Computed values

| formula | symmetry | theory | result |
|---|---|---|---|
| MnRu₂Ta | P4/mmm | r2SCAN meta-GGA | N(EF) with SOC 0.44 per eV per atom; cohesive energy with SOC 6.12 eV atom⁻¹ |
| AsAu₂Te | Cm | r2SCAN+rVV10 | N(EF) with SOC 0.29 per eV per atom |
| ThTc2Si2 | I4/mmm | r2SCAN meta-GGA | N(EF) with SOC 0.89 per eV per atom |
| Pt₅Zn₃ | Cmmm | r2SCAN meta-GGA | N(EF) with SOC 0.53 per eV per atom; cohesive energy with SOC 4.24 eV atom⁻¹ |